Computed values

| Crystal | Space group | Case | Functional | Remark | Result | measured |
|---|---|---|---|---|---|---|
| Ag14Hg6TcSi7O28 | C2, monoclinic | - | r2SCAN | - | D_calc 7.26 g cm⁻³; energy relative to the most stable decomposition products 143 meV per atom; E_coh 4.13 eV/atom; N(E_F) 0.05 per eV per atom | - |
| NaSr2AsO4 | Pmn21 | - | HSE06 | - | net magnetization 0.00 Bohr magnetons per atom | - |
| ScMoN2 | P63/mmc | - | r2SCAN | - | atomic volume 10.4 Å^3/atom | - |
| TeO2 | P2_12_12_1, orthorhombic | - | r²SCAN+rVV10 | - | modulus of rigidity (G) 34 GPa; Young's modulus E 76 GPa | TeO2 (amorphous): Young's modulus = 50.7 GPa (298 K, ultrasonic); TeO2 (tetragonal, P41212): shear modulus = 20.15 GPa (298 K, Hill average from single-crystal constants, ultrasonic pulse) |
| scheelite-type AgTcO4 | - | - | r2SCAN | - | calculated energy band gap 1.73 eV | - |
| BaSiN2 (010) surface | Cmce, orthorhombic | - | r2SCAN | on (010), O next to Ba, H to N | final-state energy for H2O dissociation onto adjacent sites (r2SCAN) -1.02 eV | - |
| ordered PdTe1.5S0.5 | P-3m1, trigonal | species: S, start: crystal | r²SCAN+rVV10 | the crystal is unstable | mean energy to give off all its S as a solid -0.16 eV per S atom | - |
| Y4ThN5 | C2/m, monoclinic | - | r2SCAN | - | surface energy of the most stable facet and termination 1.11 J/m²; work function Φ for the most stable facet and termination 1.60 eV | - |